{"formula": "amorphous In-Ga-Zn oxide (In:Ga:Zn = 3:2:1)", "case": "In atom (bonded to 6 O; 3.90 Å from the defect) at an O vacancy (charge 0; the missing O was bonded to 1 In, 1 Ga and 2 Zn; nearest metals Ga at 1.7 Å, Zn at 2.0 Å, In at 2.4 Å, Zn at 2.5 Å and Ga at 3.2 Å)", "xc": "r2SCAN", "remark": "such values missed their lab check, which had only other elements; a learned potential made the glass", "quadrupole coupling C_Q of ¹¹⁵In [MHz]": 290, "field-gradient asymmetry η": 0.43}
{"formula": "(0001) surface of β-Si3N4 bearing 6.0 NH2 and 6.0 NH per square nanometer", "case": "gain peak (mostly the C-N stretch of N bonded to C and Mo) in the infrared difference spectrum (after less before, reacting groups only, field normal to the surface, 20 cm-1 line width) of the step N-H* + Mo(NtBu)2(NMe2)2 → N-Mo(NtBu)2(NMe2)* + HNMe2, 1.5 nm² cell", "xc": "r²SCAN+rVV10", "remark": "not checked against measurements; the product may have lower forms", "infrared intensity gained (per cell, as that of one line of the same height) [km/mol]": 54}
{"formula": "monoclinic Ga2O3", "case": "S–Zn complex (S(O)–Zn(Ga)), charge 0, spin 1/2, on the Ga site with 4 O at a mean 1.84 Å and the O site with 3 Ga at a mean 1.91 Å, about Cs symmetry, nucleus: S with 1 Zn at 2.31 Å and 2 Ga at 2.31 to 2.32 Å, part of the defect and with the most spin", "xc": "DD-PBE0 on HSE06 geometries", "remark": "this charge is never the stable one", "quadrupole coupling eQVzz/h of ³³S [MHz]": -38.7, "net spin on the atom (in its Voronoi cell) [electrons]": 0.735}
{"formula": "AlN(10-10) (clean surface)", "case": "surface N atom (bonded to 3 Al, and to Hf of the adsorbate; 0.1 Å above the adsorbate-free surface's top heavy atom) beside intact adsorbed Hf(NMe2)4, coverage 0.59 per nm²", "xc": "r²SCAN on r²SCAN+rVV10 geometries", "remark": "partly dissociated, with a bond stretched by over 18%", "Bader charge of N (ground state) [e]": -2.25, "Bader charge of N (with the core hole, counting its charge) [e]": -1.70}
{"formula": "Si(100)-2×1 surface saturated with H–Si–Si–OH dimers, all oriented the same way within a row", "case": "N atom (in a molecule with no bond to the surface; bonded to H, N and C) of intact adsorbed benzotriazole, coverage 0.85 per nm²", "xc": "HSE06 ΔSCF on r²SCAN+rVV10 geometries", "remark": "not checked against measurements; the surface is metastable, as it has a lower form; less sure, as electrons probably drifted into a level that the hole pulls down", "core-level N 1s binding-energy shift (relative to N bonded to H, C and N in gaseous benzotriazole) [eV]": -0.48}
{"formula": "orthorhombic IrSi", "sg": "Pnma", "case": "Bi diffusion by exchange with a vacancy, on Si's site, paired with a vacancy of Si, axes b < a < c", "xc": "r2SCAN", "remark": "not checked against measurements", "solute-vacancy binding energy (positive if they attract) [eV]": 0.71}
{"formula": "a-In-Zn-O (cation ratio In:Zn = 5:1)", "case": "Zn atom (bonded to 4 O; 2.97 Å from the defect) at an O vacancy with one H 2.8 Å away (charge -1; as H on metal; the missing O was bonded to 2 In and 1 Zn; the metals nearest to the vacant site are In at 1.8 Å, Zn at 1.9 Å, In at 2.5 Å, Zn at 2.7 Å and In at 3.6 Å)", "xc": "HSE06 on r²SCAN geometries", "remark": "such values missed their lab check; a learned potential made the glass; it may ionize in a larger cell; metals trap two of the electrons, and in HSE06 such forms are almost never as stable as charge +1", "quadrupole coupling C_Q of ⁶⁷Zn [MHz]": 19.0}
{"formula": "freestanding (-111)-oriented monoclinic HfO2 (P21/c) thin film with a thickness of 6 cation layers", "case": "bare, doped with 2 Nd for Hf and 1 O vacancy per 44 Å² cell, dopants in the second cation layer", "xc": "r²SCAN on r²SCAN+rVV10 geometries", "remark": "not checked against measurements; includes a move of the O vacancy to the surface", "solution energy (taking up hexagonal Nd2O3 and giving off monoclinic HfO2) [eV per Nd]": 0.564, "change on doping in the vacuum-level step (face near the dopants minus far face) [eV]": -0.10}
{"formula": "unmodified ruthenium (10-10)", "case": "ordered monolayer of the carboxylic acid C5H10O2 (R-COOH → RCOO* + ½ H2, R = butyl), 4.36 molecules per nm², 1 per cell", "xc": "rev-vdW-DF2", "remark": "this kind of calculation missed its lab check; such tilts were far too large", "tilt of the tails from the surface normal [degrees]": 47}
{"formula": "(Al, Gd)-codoped HfO2 in the antipolar Pbca structure (6.25% and 6.25% cation substitution, respectively, with compensating vacancies at 3.12% of O sites)", "case": "stress-free, one quasi-random Hf28Al2Gd2O62 cell", "xc": "r2SCAN", "remark": "not checked against measurements", "shortest edge of the pseudocubic cell [Å]": 5.033, "middle edge of the pseudocubic cell [Å]": 5.069, "longest edge of the pseudocubic cell [Å]": 5.214}
{"formula": "wurtzite GaN", "sg": "P63mc", "case": "K on Ga's site, charge -2", "xc": "r2SCAN", "remark": "such values missed their lab check, which had only other elements", "initial-state Ga 2p binding-energy shift from the perfect crystal (mean over 8 atoms 3.2 Å from the defect's centre, the lower in value of 2 sorts there) [eV]": -0.92, "initial-state Ga 2p binding-energy shift from the perfect crystal (mean over 3 atoms 3.2 Å from the defect's centre, the higher in value of 2 sorts there) [eV]": -0.84}
{"formula": "atomic O on the TiN(100) surface", "case": "the most weakly bound atom of an adsorbed layer of 9.8 O atoms/nm² (7 per cell), with the others left on the surface, most stable site", "xc": "rev-vdW-DF2", "remark": "metastable, as a structure with a displaced host atom lies over 1 eV lower", "vibrational frequency of O in the fixed host (lowest of three modes) [cm⁻¹]": 159, "vibrational frequency of O in the fixed host (middle of three modes) [cm⁻¹]": 177, "vibrational frequency of O in the fixed host (highest of three modes) [cm⁻¹]": 893}
{"formula": "Pca2_1 Hf0.5Zr0.5O2(001) ferroelectric capacitor with RhAl(110) top and bottom electrodes in short circuit", "case": "8 cation planes thick, ordered alloy, CsCl-type RhAl strained to fit the film, abrupt single-domain model, polarization counted from cubic fluorite", "xc": "LDA on r²SCAN+rVV10 geometries", "remark": "the same calculation in HSE06 missed its lab check", "electron barrier (interface that the polarization points toward) [eV]": 1.86}
{"formula": "polar o-HfO2 with 6.25% of the cations replaced by Sn", "case": "clamped to the polar phase's (111) plane at +2% biaxial strain, in its own lowest orientation, one quasi-random Hf30Sn2O64 cell", "xc": "r²SCAN+rVV10", "effective coordination number of Sn": 6.1, "mean bond length of Sn [Å]": 2.098, "effective coordination number of Hf": 6.6, "mean bond length of Hf [Å]": 2.138, "effective coordination number of O": 3.3, "mean bond length of O [Å]": 2.136}
{"formula": "pristine bixbyite-type In2O3(111)", "case": "Cl atom (in BCl2; bonded to B; one of 2 alike) of reacted BCl3 (split into BCl2 (on O) and Cl (on In)), coverage 0.56 per nm²", "xc": "HSE06 ΔSCF on r²SCAN+rVV10 geometries", "remark": "not checked against measurements; other products may be lower", "core-level Cl 2p3/2 binding-energy shift (relative to Cl bonded to B in gaseous BCl3) [eV]": -1.96}
{"formula": "the aqueous equilibrium [Zn(H2O)6]²⁺ + C6H15NO3 ⇌ [Zn(C6H15NO3)(H2O)2]²⁺ + 4 H2O", "case": "ligand, in any protonation state: triethanolamine", "xc": "ωB97M-V/SMD//B3LYP-D4 with 12 explicit outer waters", "remark": "this method missed its lab check; the method's mean absolute error on like measurements is 2.5 log units", "log10 of the binding constant at 25 °C": 6.8, "standard Gibbs energy of reaction at 25 °C [kJ/mol]": -38.6}
{"formula": "polar orthorhombic (Pca21) ZrO2 with Ba on 3.12% of the cation sites and Ta on 6.25% of the cation sites", "case": "stress-free, one quasi-random Zr29Ta2BaO64 cell, uniform polarization reversal with oxygen crossing the cation planes, through Pbcm", "xc": "r²SCAN+rVV10", "remark": "this method missed its lab check; real films switch at far lower fields", "intrinsic coercive field from the path's steepest slope (forward) [MV/cm]": 13.9, "intrinsic coercive field from the path's steepest slope (backward) [MV/cm]": 14.4}
{"formula": "hexagonal SiC", "sg": "P63mc", "case": "Ta_Si at the Si core of the basal-plane 30° Shockley partial dislocation, 4H polytype, Burgers vector 1/3⟨1-100⟩, line along ⟨11-20⟩, glide plane (0001), core structure: glide set, with its core atoms paired along the line, one defect per 12.3 Å of line", "xc": "r2SCAN", "remark": "not checked against measurements", "transition level above the bulk valence band (+1/0, at the core) [eV]": 1.76, "transition level above the bulk valence band (+1/0, in the bulk) [eV]": 2.18}
{"formula": "a-Ga-Zn-O (cation ratio Ga:Zn = 5:1)", "case": "O atom (bonded to 2 Ga and 1 Zn; 3.01 Å from the defect) at an O vacancy (charge +2; the missing O was bonded to 2 Ga and 1 Zn; nearest metals Ga at 1.8 Å, Zn at 2.4 Å, Ga at 2.5 Å, Ga at 3.2 Å and Ga at 3.5 Å)", "xc": "HSE06 on r²SCAN geometries", "remark": "such values missed their lab check; a learned potential made the glass", "quadrupole coupling C_Q of ¹⁷O [MHz]": -5.91}
{"formula": "first transition state in the aqueous cleavage of the In-O bond of In(OH)2(H2O)-OIn(OH)2(H2O) (a cluster model of In2O3) by HO2⁻ (keeping its O-O bond)", "case": "3 further explicit waters, etchant at 1 mol/L, a path on which the metal first binds the new group; at this point: In-O forms", "xc": "ωB97M-V/SMD//B3LYP-D4", "In-O Wiberg bond order (bond to the leaving group)": 0.37, "intrinsic atomic orbital charge on the central In [e]": 1.55, "intrinsic atomic orbital charge on the leaving O [e]": -0.90, "In-O Wiberg bond order (forming bond)": 0.07}
{"formula": "H3PO4-mediated Ge–O cleavage of Ge(OH)3-OSiH3 in water (cluster model for the oxide of SiGe)", "case": "4 further explicit waters, etchant at 1 mol/L, associative path", "xc": "r²SCAN-D4/SMD//B3LYP-D4", "remark": "this method missed its lab check", "Gibbs energy barrier at 25 °C (largest rise from the reactants or any minimum reached first) [kJ/mol]": 38.9, "log10 of the Eyring rate per bond in s⁻¹ (25 °C, 1 mol/L of etchant)": 6.0}
{"formula": "the reaction Ir(MeCp)* + O* → Ir(cyclo[C(CH2)CHCHCHCH])* + OH* on Ir(100)", "xc": "harmonic transition-state theory on r²SCAN+rVV10//rev-vdW-DF2", "remark": "the same calculation in rev-vdW-DF2 missed its lab check on barriers", "log10 of the forward rate constant in s⁻¹ (200 °C, per site at unit coverages)": 2.3, "log10 of the forward rate constant in s⁻¹ (300 °C, per site at unit coverages)": 4.1, "log10 of the forward rate constant in s⁻¹ (400 °C, per site at unit coverages)": 5.3}
{"formula": "the aqueous oxidation of the Si-Ge bond of SiH2(OH)-GeH3 (a cluster model of SiGe) by peracetic acid with HF", "case": "3 further explicit waters, etchant at 1 mol/L, its parts already together, multistep oxidation", "xc": "r²SCAN-D4/SMD//B3LYP-D4", "remark": "this method missed its lab check", "Gibbs energy of the product complex relative to the separated reactants (25 °C) [kJ/mol]": -436.9}
{"formula": "ZB GaAs", "case": "Ta interstitial (Ta(i)), charge +2, spin 3/2, about Td symmetry, nucleus: Ga with 4 As at 2.44 to 2.48 Å, 4.72 Å from the atom with the most spin, mean of 12 alike", "xc": "DD-PBE0 on HSE06 geometries", "net spin on the atom (in its Voronoi cell) [electrons]": 0.010}
{"formula": "clean TiO2-terminated (001) surface of tetragonal SrTiO3", "case": "etch step *TiCl + HCl(g) → *TiCl-Cl + H (on 1 O) (HCl splitting its H-Cl bond; once the site has reacted with 1 HCl), 1.21 nm² cell", "xc": "r²SCAN+rVV10", "remark": "not checked against measurements", "adsorption energy before reaction (negative if bound) [eV]": -0.91}
{"formula": "reaction Pt(CH3)3(Cp)* → Pt(CH3)3* + (Cp)* on Si-terminated PtSi(011) (axes b < a < c) precovered with 3.8 CH3 per nm²", "case": "1.58 nm² cell", "xc": "harmonic transition-state theory on rev-vdW-DF2", "remark": "this method missed its lab check on clean surfaces' barriers; the barrier may be too high, as the path starts above the reactants' lowest state; the saddle has no imaginary mode on a rigid slab; may be too fast, as any rise to the separated fragments isn't counted; further bonds break past the saddle", "log10 of the forward rate constant in s⁻¹ (200 °C)": 1.0, "log10 of the forward rate constant in s⁻¹ (300 °C)": 3.1, "log10 of the forward rate constant in s⁻¹ (400 °C)": 4.6, "log10 of the reaction probability per collision from the gas (300 °C, if the layer doesn't block it)": -3.3}
{"formula": "amorphous In-Ga-Zn oxide (In:Ga:Zn = 2:1:1)", "case": "H atom (of a hydroxyl; nearest O at 0.983 and 1.87 Å; its O has Ga at 1.87 Å (which has 4 O), In at 2.17 Å (6 O)) at interstitial H (charge +1; as a hydroxyl; nearest metals Ga at 2.3 Å, In at 2.6 Å, In at 2.8 Å, Ga at 3.1 Å and In at 3.2 Å)", "xc": "LAK on r²SCAN geometries", "remark": "such values missed their lab check, which had only other elements; a learned potential made the glass; includes a lasting rearrangement of the glass", "quadrupole coupling C_Q of ²H [MHz]": 0.241, "field-gradient asymmetry η": 0.09}
{"formula": "cubic Pt", "sg": "Fm-3m", "case": "in shear on (110) along [1-10], other stresses relaxed", "xc": "r2SCAN", "remark": "a lower, probably false magnetic state was set aside; past the first instability in r2SCAN", "strain energy (at 7% shear strain) [meV/atom]": 9.2, "strain energy (at 10.5% shear strain) [meV/atom]": 18.4, "strain energy (at 14% shear strain) [meV/atom]": 28.7, "strain energy (at 17.5% shear strain) [meV/atom]": 40.5, "strain energy (at 19.2% shear strain) [meV/atom]": 47.2, "strain energy (at 20.1% shear strain) [meV/atom]": 50.7}
{"formula": "rutile SnO2", "sg": "P42/mnm", "case": "O-site C (C(O)), net spin 0 μB at charge +4 and 1 μB at charge +3, in a metastable form at charge +4 and +3", "xc": "HISS", "remark": "it has rearranged away from the named sites; one charge is never the lowest (negative U); the same atoms are lower as another defect; an unsure charge correction; this method missed its lab check", "transition level above valence band (+4/+3) [eV]": 2.51, "transition level below conduction band (+4/+3) [eV]": 1.54}
{"formula": "wurtzite BeO", "sg": "P63mc", "case": "B on Be's site next to F on O's site, in its lowest form at each charge", "xc": "r2SCAN", "remark": "not checked against measurements", "relaxation volume (charge 0) [Å³]": 5.3, "slope of the formation energy with tensile biaxial strain in the (001) plane (charge 0) [meV/%]": -133, "slope of the formation energy with tensile strain under uniaxial stress along [100] (charge 0, minimum over orientations) [meV/%]": -131, "slope of the formation energy with tensile strain under uniaxial stress along [100] (charge 0, maximum over orientations) [meV/%]": 45}
{"formula": "Mo substituting for Al at the (112)[1-10] symmetric tilt grain boundary in θ-CuAl2", "case": "1.21 solute atoms per nm²", "xc": "r²SCAN + Landauer transport", "remark": "this method missed its lab check on pure metals' clean boundaries; may include another fault beside the boundary; a lower structure may exist; may not be converged", "specific resistance added to the clean boundary's [fΩ m²]": 0.311, "specific resistance [fΩ m²]": 0.899, "mean electron reflection probability [%]": 47.2, "Landauer conductance per area [×10¹⁵ S/m²]": 0.5249}
{"formula": "Cu substituted at Ni sites of the NiAl/bcc Ta (110)/(110) coincidence interface", "case": "one solute atom per 0.70 nm², matched at 2:3 surface cells, rotated by 0°, Ta strained by 0.1% and 0.1%", "xc": "r2SCAN", "remark": "not checked against measurements; an idealized interface, with no sites tried inside the Ta; the conductor would break within itself first", "free-surface segregation energy from a substitutional site in bulk NiAl (negative if bound) (solute on the NiAl fracture surface) [eV]": -0.37}